First-principles data

Q: What does rev-vdW-DF2 give for NaInSeTe [No. 24] (remark: doubtful: it includes the strain energy of another functional's geometry)?
A: The formation energy is -0.6 eV/atom.